OH- and H-covered (10-10) face of AlN (one OH on each topmost aluminum, one H on each topmost nitrogen), etch step *Al + *NH + HF(g) + HF(g) → *Al-F + *NH-H + HF(g) (HF splitting its H-F bond over Al and NH, with a second HF as the proton's relay), supercell cross-section 0.93 nm² by r2SCAN+rVV10 (remark: not checked against measurements; other bonds change too; the surface is metastable, as it has a lower form) → reaction energy ΔE_r (free reactants → free products) -0.18 eV, ΔE (separated reactants → adsorbed products) -0.92 eV, energy required to desorb the volatile reaction product 0.74 eV
the reaction AlH(CH3)2* → Al(CH3)2* + H* on Al-terminated γ-TiAl(110) precovered with 10.2 CH3 per nm², 1.37 nm² cell by optB88-vdW//rev-vdW-DF2 (remark: this method puts whole depositions too far uphill; the surface itself rearranges; an adsorbed state may be short-lived; it may split as it lands; a bond is so stretched that an adsorbate may be little more than its pieces; the layer rearranges into a higher form than its reference, and a lower one may exist; the layer rearranges into a lower form than its reference; the layer has a lower arrangement that the search missed; may include a further rebuilding of the surface) → Δ_rE for separately adsorbed species 0.14 eV
reaction OH* → H* + O* on Al/Cu-terminated η2-CuAl(001) (axes b < c < a) by r2SCAN+rVV10//rev-vdW-DF2 (remark: not checked against measurements) → Δ_rE for separately adsorbed species 0.08 eV
Ni(CH2CHCH2)* → Ni(CH2CHCH)* + H* on the Al-terminated NiAl(100) surface by optB88-vdW//rev-vdW-DF2 (remark: this method puts whole depositions too far uphill) → Δ_rE for separately adsorbed species -0.12 eV
C2H2* → CHC* + H* on the Sc/Si-terminated ScSi(010) surface (lattice constants c < a < b) by rev-vdW-DF2 (remark: not checked against measurements) → Δ_rE for separately adsorbed species 0.19 eV
amorphous-phase Nb2O5, reaction Nb-O + HF → Nb-F + H-O of one molecule with one Nb-O bond, average of 3 typical bonds by r2SCAN+rVV10 (remark: this method missed its lab check on reaction energies; a learned potential made the glass; the search is unsure in glasses with a metal; many such bonds gave no path; at some sites the attacked bond doesn't fully break) → reaction energy ΔE referenced to the isolated molecule and the bare glass, negative if favorable -0.50 eV
surface reaction SiH3SiH2_ads → SiH3_ads + SiH2_ads at the Si/Ti-terminated (0001) surface of Ti5Si3 by r2SCAN+rVV10//rev-vdW-DF2 (remark: not checked against measurements; run without spin, with rev-vdW-DF2's change with spin added; the program warned about an electronic state) → Δ_rE for separately adsorbed species -1.01 eV
amorphous ZnSnO3, reaction Zn-O + H2O → Zn-OH + H-O of one molecule with one Zn-O bond, at one 2 Å bond picked for a low transition state, with the attacked Zn bonded to 4 O, and the leaving O to 2 Zn and 1 Sn at angles of 97° and 125° to the bond by r2SCAN on r2SCAN+rVV10 geometries (remark: the same calculation in r2SCAN+rVV10 missed its lab check on reaction energies; a learned potential made the glass; other bonds change too; the search is unsure in glasses with a metal; includes a lasting rearrangement of the glass) → reaction energy ΔE referenced to the isolated molecule and the bare glass, negative if favorable 0.28 eV
reaction HfF4* + SiH3* → HfF3* + SiH3F* on HfSi(210) with Si termination (axis convention b < c < a) by rev-vdW-DF2 (remark: this method puts whole depositions too far uphill) → Δ_rE for separately adsorbed species 0.69 eV
OH-terminated amorphous SiO2 (4.1 OH nm⁻²), reaction O-H* + O-Ti(C5H5)(NMe2)2* → (O)2Ti(C5H5)(NMe2)* + HNMe2 (later ligand exchange; following O-H* + TiCp(NMe2)3 → O-Ti(C5H5)(NMe2)2* + HNMe2; the grafted Ti is bonded to one O of the surface), slab area 1.45 nm² per cell by RPBE//r2SCAN+rVV10 (remark: not checked against measurements; one patch of a glass that a learned potential made) → energy of the separated products relative to the initial state -0.65 eV, ΔE_r (to separated products, best site found) -0.67 eV, ΔE_rxn to the adsorbed products, prior to product desorption -0.16 eV, ΔE for desorption of the volatile product -0.50 eV
Si(100)-(2×1), with one Cl on each dimer atom, etch step Cl(g) → Cl (on the site's own Si), with the surface's P-Si and Si-Cl parted, and Si-Cl formed (the first reaction of Cl• near the Si-Si dimer bond of (*Si)2(*SiCl)SiCl; doped with P; P in place of a subsurface Si, two bonds from the site), 1.18 nm² cell by r2SCAN+rVV10 (remark: not checked against measurements; without the halogen atom's spin-orbit coupling) → reaction energy with the separated reactants as the zero of energy -3.17 eV
Ge(111), with one H on each top Ge atom, etch step (*Ge)GeF3 + HF(g) + NH3(g) → *GeH + GeF4(g) + NH3(g) (HF breaking the last Ge-Ge back bond, with NH3 as the proton's relay; once the site has reacted with 2 HF), 1.25 nm² cell by HSE06-D3(BJ)//r2SCAN+rVV10 (remark: not checked against measurements; may include the relief of strain in an etched pit) → reaction energy ΔE_r (free reactants → free products) 0.24 eV, ΔE (separated reactants → adsorbed products) -0.24 eV, energy required to desorb both gaseous products 0.48 eV
reaction HCl* → Cl* + H* on Ni-terminated δ-Ni2Si(100) (axes b < a < c) precovered with 3.8 SiCl per nm², cell cross-section 1.05 nm^2 by RPBE//rev-vdW-DF2 (remark: not checked against measurements) → Δ_rE for separately adsorbed species -0.58 eV
CHCCHC(ads) → 2 CHC(ads) on Ir(100) by optB88-vdW//rev-vdW-DF2 (remark: not checked against measurements) → Δ_rE for separately adsorbed species -0.22 eV
fluorinated (-111) surface of monoclinic HfO2 with 18.3 F atoms per nm², ligand transfer F* + TiCl4 → Cl* + TiFCl3, which hands Cl to a top Hf atom (originally bonded to 5 F and 3 O; already with 2 Cl in place of as many F; already 2.8 Å from its original site), 1.31 nm^2 surface supercell by rev-vdW-DF2//r2SCAN+rVV10 (remark: not checked against measurements; the starting surface has a lower form; the surface is metastable, as it has a lower form) → reaction energy ΔE = E(separated products) − E(separated reactants) 0.27 eV, ΔE_rxn (separated reactants → adsorbed products, before desorption) 0.69 eV, ΔE_r between separated reactants and separated products, surface in its lowest-lying structure found -0.04 eV
Al(acac)(CH3)2* → Al(CH3)2* + acac* on Rh(100), acac: acetylacetonate by optB88-vdW//rev-vdW-DF2 (remark: this method puts whole depositions too far uphill) → Δ_rE for separately adsorbed species 0.85 eV
GaN(10-10), otherwise clean, with a single Si in the closest top site of the same kind not bonded to the site, reaction CH3* + H* → CH4(g) (recombinative desorption) at two bonded surface atoms (Ga-CH3 and N-H), periodic surface cell, 1.32 nm² by rev-vdW-DF2//r2SCAN+rVV10 (remark: not checked against measurements) → overall reaction energy, products separated 1.51 eV, surface reaction energy excluding product desorption 1.31 eV, energy cost of desorbing the gaseous product from the surface 0.20 eV
reaction Ni(EtCp)* → Ni(cyclo[C(CHCH3)CHCHCHCH])* + H* on Al-terminated Ni2Al3(10-11) by rev-vdW-DF2 (remark: this method puts whole depositions too far uphill) → Δ_rE for separately adsorbed species -0.17 eV
3C-SiC(001) (2×1), H-covered apart from the site, reaction H(g) + F* → HF(g) (abstraction by a radical) at a surface Si atom, neighbouring Si site occupied by H, cell area 1.52 nm² by ωB97M-V//r2SCAN+rVV10 (remark: not checked against measurements) → net reaction energy including product desorption, from separated reactants to separated products 0.43 eV
the reaction HCOOH* → HCOO* + H* on Ru(0001) precovered with 1.9 (Cp) per nm², 1.59 nm² cell by optB88-vdW//rev-vdW-DF2 (remark: not checked against measurements) → Δ_rE for separately adsorbed species -1.36 eV
bond scission in HCN* yielding CH* + N* on Si-terminated NbSi2(10-12) after adsorption of an additional 3.9 Si atoms nm⁻², cell cross-section 1.53 nm^2 by rev-vdW-DF2 (remark: not checked against measurements; the surface itself rearranges; an adsorbed state may be short-lived; the search may have missed a lower arrangement of the layer) → Δ_rE for separately adsorbed species -0.97 eV
the reaction Hf(MeCp)2(NH3)* → Hf(MeCp)(NH3)* + (MeCp)* on Hf/N-terminated HfN(100) by rev-vdW-DF2 (remark: this method puts whole depositions too far uphill) → Δ_rE for separately adsorbed species -0.59 eV
reaction of adsorbed MoF6 with adsorbed SiI3 to adsorbed MoF5 and adsorbed SiFI3 on Si-terminated hexagonal MoSi2(10-11) by r2SCAN+rVV10//rev-vdW-DF2 (remark: this method puts whole depositions too far uphill; the surface itself rearranges; an adsorbate has partly split) → Δ_rE for separately adsorbed species 0.08 eV
otherwise adsorbate-free GaAs(110) surface, reaction H* + H* → H2(g) (recombinative desorption) at two bonded surface atoms (Ga-H and P-H), periodic surface cell, 1.35 nm² by HSE06-D3(BJ)//r2SCAN+rVV10 (remark: not checked against measurements) → overall reaction energy, products separated 0.55 eV, surface reaction energy excluding product desorption 0.44 eV, energy cost of desorbing the gaseous product from the surface 0.11 eV
NiSi(010) surface step SiClI(ad) → SiI(ad) + Cl(ad) (Ni/Si-terminated, cell edges b < a < c) by rev-vdW-DF2 (remark: not checked against measurements) → Δ_rE for separately adsorbed species -0.17 eV
surface dissociation step AlHF* + * → AlH* + F* on Al/Ru-terminated RuAl(110) by rev-vdW-DF2 (remark: this method puts whole depositions too far uphill) → Δ_rE for separately adsorbed species 1.36 eV
reaction Ti(N(CH3)2)2Cl2* + Si* → Ti(N(CH3)2)2Cl* + SiCl* on Si/Ti-terminated C54-TiSi2(131) (axes a < b < c) by optB88-vdW//rev-vdW-DF2 (remark: this method puts whole depositions too far uphill) → Δ_rE for separately adsorbed species 0.08 eV
sixfold-coordinated site on the α-AlF3 (01-12) surface, ligand transfer F* + Sn(acac)2 → acac* + SnF(acac), which hands acac to a top Al atom (originally bonded to 6 F), 1.92 nm^2 surface supercell by HSE06-D3(BJ)//r2SCAN+rVV10 (remark: not checked against measurements; the product has a lower form) → reaction energy ΔE = E(separated products) − E(separated reactants) -1.05 eV, desorption energy of the gaseous reaction product 2.65 eV
Si0.5Ge0.5(100)-(2×1), with one F on each dimer atom, etch step H(g) → H (on its neighbour Si), with the surface's Ge-Si parted (the first reaction of H• near the Ge-Si back bond of (*Si)2GeF2; once the site has reacted with 1 F2), near the site: one Si atom starts bonded to Si at 2.35, Ge at 2.39, Ge at 2.39, Ge at 2.40 Å, 1.22 nm² cell by r2SCAN+rVV10 (remark: not checked against measurements; one random arrangement of the alloy) → reaction energy with the separated reactants as the zero of energy -1.05 eV
(0001) surface of β-Si3N4 covered by 6.0 NH2 and 6.0 NH per nm², reaction N-SiH2(NHtBu)* + NH2 → N-SiH(NH2)(NHtBu)* + H (ligand's substitution by a radical; following N-H* + SiH2(NHtBu)2 → N-SiH2(NHtBu)* + tBuNH2; the grafted Si is bonded to one NH of the surface), periodic surface cell, 1.50 nm² by ωB97M-V//r2SCAN+rVV10 (remark: not checked against measurements) → net reaction energy including product desorption, from separated reactants to separated products -0.82 eV
reaction Zr(MeCp)(CH3)* → Zr(MeCp)* + CH3* on Si-terminated ZrSi2(021) (axes c < a < b) by RPBE//rev-vdW-DF2 (remark: this method puts whole depositions too far uphill) → Δ_rE for separately adsorbed species -1.24 eV
reaction Si3H8* + F* → SiH3SiH2SiH2* + HF* on Si-terminated IrSi(011) (axes b < a < c) precovered with 5.1 F per nm², cell cross-section 1.57 nm^2 by r2SCAN+rVV10//rev-vdW-DF2 (remark: not checked against measurements; an adsorbed state may be short-lived; it may split as it lands; the surface itself rearranges; the layer rearranges into a higher form than its reference, and a lower one may exist) → Δ_rE for separately adsorbed species -1.33 eV